Formula & Theory & Remark & Thermodynamic threshold energy at 0 K [eV] \\
\hline
the gas-phase dissociative electron attachment e⁻ + BCl3(NH3) → BCl2(NH3)⁻ (as loosely held pieces) + Cl & r2SCAN-D4//ωB97X-D3(BJ) & not checked against measurements & 4.55 \\
the gas-phase dissociative electron attachment e⁻ + GeHF2 → GeF2 + H⁻ & B2GP-PLYP-D3(BJ)//ωB97X-D3(BJ) & not checked against measurements & 0.46 \\
gas-phase dissociative ionization e⁻ + Si(O)Me2 → Si(O)Me + CH3⁺ + 2 e⁻ & r2SCAN-D4//ωB97X-D3(BJ) & not checked against measurements & 13.49 \\
gas-phase negative ion formation via e⁻ + MoOClBr → MoOBr + Cl⁻ & B2GP-PLYP-D3(BJ)//ωB97X-D3(BJ) & not checked against measurements & 0.96 \\